crystal  symmetry  functional  mean linear thermal expansion at 300 K by r2SCAN [10⁻⁶/K]  mean linear thermal expansion from 300 to 1000 K by r2SCAN [10⁻⁶/K]  mean Grüneisen parameter at 300 K by r2SCAN  thermal pressure coefficient at 300 K by r2SCAN [MPa/K]  lab value
Ti3Zn2O  P4132  r²SCAN, quasi-harmonic to first order  10.1  11.2  1.62  4.57  -
scandium nickel germanide (ScNi6Ge4)  R-3m  r²SCAN, quasi-harmonic to first order  16.2  17.0  2.50  7.78  -
hafnium zirconium carbide (HfZr2C3)  Immm  r²SCAN, quasi-harmonic to first order  5.9  6.95  1.67  4.08  -
FeB-type TiSi  -  r²SCAN, quasi-harmonic to first order  8.0  9.16  1.52  3.61  linear thermal expansion coefficient 8.82 10⁻⁶/K (orthorhombic)